First-principles data

At the r²SCAN level, sodium platinum hydride (Na₆Pt₃H₁₀) (I4/mmm) shows an E_f of -0.4 eV atom⁻¹.
At the r²SCAN+rVV10 level, Hg₂Au₄SeS₃ (P2₁) shows an atomic volume of 23 Å3/atom.
At the PBEsol+DMFT at 600 K with a fixed double counting level, KCo2S2 (I4/mmm) (double counting: fixed, kelvin: 600) shows a magnetic-ion PDOS normalized to the total DOS at the poorer DMFT gap edge (0 when the gap is absent or determined by a wide band) of 0.0 % and a DMFT lasting moment m averaged over the Co sites of 1.4 μ_B.
At the r²SCAN level, silver aluminum chromium oxide (Ag₂AlCrO₄) (R3̄m) shows an E_f of -1.9 eV atom⁻¹.
At the r²SCAN level, ZrTiGe (I4/mmm) shows a theoretical density of 6.41 g/cc, an energy of cohesion of 5.58 eV atom⁻¹ and a DOS at the Fermi level of 0.45 per eV per atom.
At the GGA-PBEsol level, K2Co(CO3)2 (C2/m) shows a theoretical density of 3.28 g/cc.
At the GGA-PBE level, Ta₃Sn intermetallic (Pm3̄n) shows a modulus of rigidity of 29 GPa and an E of 82 GPa.
According to r²SCAN, sodium barium silver telluride (NaBa₃AgTe₃) (Pm3̄m) has an atomic volume of 41 Å3/atom.
At the r²SCAN level, yttrium iridium platinum silicide (YIrPtSi) (Cmcm) shows an atomic volume of 18 Å3/atom.
At the a fit to the RPA's screening (on r²SCAN's bands) level, calcium tin selenide (CaSnSe₂) (R3̄m) shows an inverse screening length of 1.20 Å⁻¹.
According to r²SCAN, Ti₂Ni₃Ga intermetallic (P3̄m1) has a max. atomic moment of 0.61 μ_B, a magnetic polarization J of 0.15 T, an absolute spin polarisation at the Fermi level of 18 % and an energy by which FM order is favored over the best competing order of 18 meV per magnetic atom.
According to r²SCAN, barium tetraborate (BaB₄O₇) (Pmn2₁) has a magnetic moment of 0.0 μB per atom.